Computed values

At the r²SCAN level, Zr9YO20 (space group P1) shows a bulk modulus B of 167 GPa. According to r²SCAN, Rh4YLa2As3 (space group P-4m2) has a bulk modulus B of 123 GPa. At the r²SCAN level, Al2PtIrCo2Ti2 (space group P-4m2) shows a bulk modulus B of 199 GPa. At the r²SCAN level, Ti2Al5NaO12 (space group Pbam) shows a bulk modulus B of 174 GPa. At the r²SCAN+rVV10 level, BiSn3Y8Te4 (space group R-3m) shows a bulk modulus B of 60 GPa. At the r²SCAN level, Al3Rh2La2 (space group C2/m) shows a bulk modulus B of 90 GPa. At the r²SCAN level, Ir3YP (space group I4mm) shows a bulk modulus B of 225 GPa. At the r²SCAN level, Sc3S4 (space group C2/m) shows a bulk modulus B of 77 GPa.